First-principles data

Compound & Space group & Functional & Remark & Result \\
\hline
ZnAl$_2$GeO$_6$ & P$\bar{3}$m1 & r2SCAN+D3(BJ) & doubtful; without LO-TO splitting & top zone-centre optical mode 964 cm⁻¹ \\
ZnHfN$_2$ & P3m1 & r²SCAN & - & lowest optical phonon frequency at Γ (imaginary shown as negative) 89.25 cm⁻¹ \\
CsSrI$_3$ & Cmcm & LAK & doubtful: it includes the strain energy of another functional's geometry & formation enthalpy -2.05 eV/atom \\
Cu$_2$HgSnSe$_2$Te$_2$ & Fmm2 & LAK & doubtful: it includes the strain energy of another functional's geometry & formation enthalpy -0.21 eV/atom \\